Simulation summary

Formula; Symmetry; System; Theory; Remark; Result
gaseous Rh(SiH3)(CO); -; name: carbonyl(silyl)rhodium; binary-encounter-Bethe (BEB) theory on G0W0 levels//ωB97X-D3(BJ); not checked against measurements; "electron-impact ionization rate coefficient (Maxwellian electrons, kT = 2 eV) 8.1e-16 m³/s; electron-impact ionization rate coefficient (Maxwellian electrons, kT = 3 eV) 5.1e-15 m³/s; electron-impact ionization rate coefficient (Maxwellian electrons, kT = 5 eV) 2.7e-14 m³/s; electron-impact ionization rate coefficient (Maxwellian electrons, kT = 10 eV) 1.2e-13 m³/s"
the reaction Ir(C2H4)2(acac)(g) + 9/4 CH3OH(g) → Ir(s) + 2 CH2CO(g) + 9/4 CO(g) + 5 CH4(g); -; acac: acetylacetonate; ωB97M(2) with measured sublimation enthalpies; the same calculation in ωB97M-V missed its lab check; reaction enthalpy at 298 K 0.21 eV
pre-reaction complex of the gas-phase ligand exchange SiHCl(CH3)2 + Al(CH3)3 → SiH(CH3)3 + Al(CH3)2Cl; -; singlet; PBE0-D3(BJ)//ωB97X-D3(BJ); not checked against measurements; enthalpy at 298 K relative to the separated reactants -34.6 kJ/mol
SiBr2 adsorbed on Si-terminated HfSi(210) (axes b < c < a); -; -; detailed balance with unit sticking on optB88-vdW//rev-vdW-DF2; "the same calculation in rev-vdW-DF2 missed its lab check on binding energies; some starts fell apart, so it may be short-lived"; "log10 of the desorption rate constant in s⁻¹ (200 °C) -12.8; log10 of the desorption rate constant in s⁻¹ (300 °C) -7.6; log10 of the desorption rate constant in s⁻¹ (400 °C) -4.1"
HfSiO4; I41/amd; F on O's site next to Ti on Hf's site, charge -1, spin 1, about Cs symmetry, nucleus: Ti with 7 O at 2.11 to 2.36 Å, part of the defect and with the most spin; HSE06; "transition-metal guests' couplings missed their lab check; much of the isotropic part may be the PAW potential's error; the orbital term is left out, and may be large"; isotropic ⁴⁷Ti hyperfine coupling a 43.2 MHz
bare Al(111); -; "surface Al atom (bonded to 7 Al, and to F of the adsorbate; 0.1 Å above the adsorbate-free surface's top heavy atom) beside reacted ClF3 (split into Cl (on Al) and 3 × F (on Al)), coverage 0.91 per nm²"; r²SCAN+rVV10; other products may be lower; "shortest bond length Al-Al 2.78 Å; longest bond length Al-Al 2.95 Å; bond length Al-F (to the adsorbate) 1.87 Å"
bare (110)-oriented Mo; -; "band of the twist of CH2 bonded to C and three Mo (mixed with the rock of CH3 bonded to C; antisymmetric deformation of CH3 bonded to C; one mode per cell) at the reacting site before the step Et* + H* → C2H6 (earlier: C2H6 dissociates at a bond to H), 1.1 nm² cell"; rev-vdW-DF2; such values missed their lab check in r2SCAN+rVV10; harmonic wavenumber 1128 cm-1
InGaZnO4 (amorphous, low density, 5.53 g/cm³); -; "O atom (neighbours Ga at 1.81 Å (which has 4 O), In at 2.11 Å (6 O), In at 2.34 Å (5 O); 3.36 Å from the defect) at an O vacancy (charge +2; the missing O was bonded to 1 Ga and 2 Zn; nearest metals Zn at 2.3 Å, Ga at 2.3 Å, Ga at 3.0 Å, Zn at 3.2 Å and Ga at 3.8 Å), 1 eV broadening, energy scale calibrated to ZnO's measured peak"; LAK with a full core hole on r²SCAN geometries; "not checked against measurements; a learned potential made the glass; includes a lasting rearrangement of the glass"; "peak cross-section of the O K-edge absorption (1st of 3 peaks) 1.15 Mb; peak cross-section of the O K-edge absorption (2nd of 3 peaks) 0.63 Mb; peak cross-section of the O K-edge absorption (3rd of 3 peaks) 0.41 Mb"
a-In–Ga–Zn–O with cation ratio In:Ga:Zn = 3:1:2; -; "Zn atom (neighbours O at 2.00, 2.03, 2.07, 2.08 and 2.08 Å; nearest metal Zn at 2.95 Å; 2.66 Å from the defect) at interstitial H (charge +1; as a hydroxyl; nearest metals Zn at 2.4 Å, Zn at 2.5 Å, Zn at 2.7 Å, Zn at 2.8 Å and Ga at 3.1 Å)"; HSE06 on r²SCAN geometries; "such values missed their lab check; a learned potential made the glass"; "quadrupole coupling C_Q of ⁶⁷Zn -17.1 MHz; field-gradient asymmetry η 0.67"
gas-phase dissociative electron attachment e⁻ + Ge(OH)(iPr-amd) → Ge(OH) + iPr-amd⁻; -; iPr-amd: N,N'-diisopropylacetamidinato; r²SCAN-D4//ωB97X-D3(BJ); not checked against measurements; thermochemical threshold energy at 0 K 1.81 eV
zinc-blende aluminum arsenide; -; V_As, net spin 0 μB at charge +3 and 1 μB at charge +2; HSE06; "one charge is never the lowest (negative U); other motions may carry the capture; such barriers missed their lab check, and real ones can be far lower"; Marcus capture barrier (electron capture at charge +3) 0.58 eV
Ru(acac)3 adsorbed on Si0.5Ge0.5(100)-(2×1), with one H on each dimer atom; -; coverage 0.41 per nm², intact; rev-vdW-DF2//r²SCAN+rVV10; "not checked against measurements; one random arrangement of the alloy"; adsorption energy (negative if bound) -0.63 eV
diamond cubic Si; Fd-3m; Zn on Si's site next to interstitial Na, charge 0, spin 1/2, about Cs symmetry; r²SCAN on HSE06 geometries; probably depends on the cell's size; "net spin on all the Na atoms 0.01 electrons; net spin on all the Si atoms 0.91 electrons; net spin on all the Zn atoms 0.08 electrons"
the reaction CH3CH2CH2CH2* → CH3CH2CH2CH* + H* on Al/Ru-terminated RuAl(110); -; -; r²SCAN+rVV10//rev-vdW-DF2; "the same calculation in rev-vdW-DF2 missed its lab check; the slab's lower magnetic state isn't used"; activation barrier from the adsorbed reactant 0.22 eV
amorphous In-Ga-Zn oxide (In:Ga:Zn = 2:1:2); -; In atom (bonded to 5 O at 2.03 to 2.53 Å), defect-free, quenched sample 7; r2SCAN; "such values missed their lab check, which had only other elements; a learned potential made the glass"; "quadrupole coupling C_Q of ¹¹⁵In -196 MHz; field-gradient asymmetry η 0.17"
Ru; P63/mmc; Mg-O pair (Mg on Ru's site and interstitial O), 96-site supercell, 3.11 Å apart, sharing 2 host neighbours, O beside 4 Ru; RPBE on rescaled r²SCAN geometries; not checked against measurements; binding energy (positive if they attract) 0.165 eV
product complex for the gas-phase protonolysis reaction SiF(NH2)3 + NH3 → Si(NH2)4 + HF; -; singlet; ωB97M-V//ωB97X-D3(BJ); not checked against measurements; enthalpy at 298 K relative to the separated reactants 44.0 kJ/mol
initially bare NbN(100), after adsorbing 5.2 H per nm²; -; 0.78 nm² cell; r²SCAN+rVV10; a rebuilt layer, which a real surface needn't reach; "mean Bader charge before the modification (surface Nb bonded to 1 H of the added atoms) 1.71 e; mean Bader charge after the modification (surface Nb bonded to 1 H of the added atoms) 1.56 e; mean length of the intact back bonds to N before the modification (surface Nb bonded to 1 H of the added atoms) 2.205 Å; mean length of the intact back bonds to N after the modification (surface Nb bonded to 1 H of the added atoms) 2.197 Å"
the second intermediate in the aqueous cleavage of the B-O bond of B(OH)2-OSi(OH)3 (a cluster model of borosilicate glass) by HF; -; "4 further explicit waters, etchant at 1 mol/L, associative path; at this point: adduct"; ωB97M-V/SMD//B3LYP-D4; -; "B-O Wiberg bond order (bond to the leaving group) 0.53; intrinsic atomic orbital charge on the central B 0.97 e; intrinsic atomic orbital charge on the leaving O -0.78 e; B-F Wiberg bond order (new bond) 0.72"
3C-silicon carbide; -; (B_Si + B_Si) complex, 3C polytype, charge 0, Cs symmetry, local vibrational mode: the 2nd highest of 4, mostly of atoms other than the defect's B and B, in a phonon gap; r2SCAN; its lab check passed, but had no case like this; "harmonic wavenumber 719 cm-1; harmonic wavenumber (¹⁰B in place of ¹¹B at both of the defect's B) 719 cm-1"
the aqueous cleavage of the Si-O bond of Si(OH)3-OSi(OH)2F (a cluster model of SiO2) by acid hydrolysis with H3O⁺; -; 3 further explicit waters, etchant at 1 mol/L, associative path; r²SCAN-D4/SMD//B3LYP-D4; "this method missed its lab check; probably too high, as the hydronium must stay beside the bond"; "Gibbs energy of the reactant complex relative to the separated reactants (25 °C) 25.7 kJ/mol; Gibbs energy of the first transition state relative to the separated reactants (Si-O forms and H transfer, 25 °C) 62.1 kJ/mol; Gibbs energy of the first intermediate relative to the separated reactants (adduct, 25 °C) 56.7 kJ/mol; Gibbs energy of the second transition state relative to the separated reactants (2 H transfers, 25 °C) 79.7 kJ/mol; Gibbs energy of the second intermediate relative to the separated reactants (adduct, 25 °C) 82.4 kJ/mol; Gibbs energy of the product complex relative to the separated reactants (25 °C) 42.4 kJ/mol"
cubic boron nitride; -; (Si_B + H_i) complex, charge 0, C3v symmetry, atom: the defect's H, with 1 Si and 3 B as neighbours; r2SCAN; -; "single-atom (Einstein) wavenumber (stiffest axis, with all other atoms held) 2665 cm-1; single-atom (Einstein) wavenumber (middle axis, with all other atoms held) 1787 cm-1; single-atom (Einstein) wavenumber (softest axis, with all other atoms held) 1784 cm-1"
a-Ga-Zn-O (cation ratio Ga:Zn = 2:1); -; "Ga atom (bonded to 5 O; 3.61 Å from the defect) at an O vacancy (charge 0; the missing O was bonded to 2 Ga and 2 Zn; nearest metals Zn at 1.6 Å, Zn at 1.6 Å, Ga at 1.9 Å, Ga at 2.5 Å and Ga at 3.5 Å)"; r2SCAN; "not checked against measurements; a learned potential made the glass; with the core hole its sign may differ"; "initial-state Ga 1s binding-energy shift (relative to its element's mean in the defect-free film) -0.35 eV; initial-state Ga 1s binding-energy shift (relative to the same atom without the defect) 0.10 eV"
HCl adsorbed on the Al-terminated Al3Ta(110) surface pre-covered by 8.6 Cl nm⁻²; -; 1.4 nm² cell; RPBE//rev-vdW-DF2; "the same calculation in rev-vdW-DF2 missed its lab check on clean surfaces; the surface itself rearranges; the layer has a lower arrangement that the search missed; may include a further rebuilding of the surface"; "adsorption energy (negative if bound) 0.02 eV; change in adsorption energy from the clean surface (positive if weaker) 0.07 eV"
V_O–F complex near the a-HfO2/a-Al2O3 interface; -; 5.5 Å into the amorphous HfO2 from interface 1; HISS; "one site in one model; includes a wider rearrangement of the stack; not checked against measurements"; "binding energy (positive if bound) relative to a free F atom (charge +1 before and after) 7.26 eV; binding energy (positive if bound) relative to a free F atom (Fermi level at the CBM of amorphous HfO2) 5.73 eV"
the aqueous cleavage of the Hf-O bond of Hf(OH)2F-OHf(OH)3 (a cluster model of HfO2) by H2O2 (keeping its O-O bond); -; 3 further explicit waters, etchant at 1 mol/L, a path on which the metal first binds the new group; PBE0-D3(BJ)/SMD//B3LYP-D4; "this method missed its lab check; the metal has fewer neighbors than in many solids, so may react far more easily than its film; the metal may hold too few waters; ωB97M-V's barriers on metals are below measured ones; forms with a further bridge, which can be much lower, were left out"; "Gibbs energy barrier at 25 °C (largest rise from the reactants or any minimum reached first) 56.6 kJ/mol; log10 of the Eyring rate per bond in s⁻¹ (25 °C, 1 mol/L of etchant) 2.9"
β-gallium oxide; -; Co_Ga, on the Ga site with 6 O neighbours at a mean 2.00 Å, net spin 2 μB at charge 0 and 3 μB at charge -1, in a metastable form at charge 0; HSE06; "a lower electronic state was found; such barriers missed their lab check, and real ones can be far lower"; "classical capture barrier from the configuration-coordinate curves (electron capture at charge 0) 0.13 eV; Marcus capture barrier (electron capture at charge 0) 0.15 eV"
intermediate in the aqueous cleavage of the Ge-O bond of GeH(GeH3)2-OH (a cluster model of germanium) by OH⁻; -; "3 further explicit waters, etchant at 1 mol/L, associative path; at this point: adduct"; B3LYP-D4/C-PCM; -; Ge-O distance (bond to the leaving group) 2.065 Å
hexagonal lanthanum oxide; -; (N_O + Si_La) complex, charge +3, spin 1/2, on the O site with 4 La at a mean 2.39 Å, about C1 symmetry, nucleus: La with 7 O at 2.33 to 2.80 Å and 1 N at 3.01 Å, 3.01 Å from the atom with the most spin; PBEsol on HSE06 geometries; the isotropic part lacks core polarization; "isotropic ¹³⁹La hyperfine coupling a -11.1 MHz; axial ¹³⁹La hyperfine coupling b (A∥ = a + 2b) -2.13 MHz"
SrO-terminated tetragonal SrTiO3 (001), originally clean, after adsorbing 9.9 HBr per square nanometre; -; 1.21 nm² cell; HSE06//r²SCAN+rVV10; "a lower structure may exist; a rebuilt layer, which a real surface needn't reach"; shift of the vacuum level from the unmodified surface (against the potential deep in the slab) 4.59 eV
distorted form of the adsorbate-free c-TaN(100) surface; -; C atom (bonded to O and 2 C, and to Ta of the surface) of intact adsorbed acetone, coverage 0.65 per nm²; r²SCAN ΔSCF on r²SCAN+rVV10 geometries; "not checked against measurements; the thin slab distorts; the surface is metastable, as it has a lower form; the slab is probably too thin, so it may be 0.4 eV off"; "core-level C 1s binding-energy shift (relative to C bonded to O and 2 C in gaseous acetone, after adding the adsorbate-free surface's work function) -5.41 eV; initial-state part of the C 1s shift (relative to C bonded to O and 2 C in gaseous acetone, after adding the adsorbate-free surface's work function) -1.92 eV; final-state (screening) part of the C 1s shift (relative to C bonded to O and 2 C in gaseous acetone, after adding the adsorbate-free surface's work function) -3.49 eV"
baddeleyite (zirconia); -; (Si_Zr + Sr_Zr) complex, charge -1, spin 1/2, about C1 symmetry, nucleus: O with 1 O at 2.11 Å and 3 Zr at 2.17 to 2.27 Å, with the most spin; HSE06; this charge is never the stable one; net p spin on the atom (in its PAW sphere) 0.563 electrons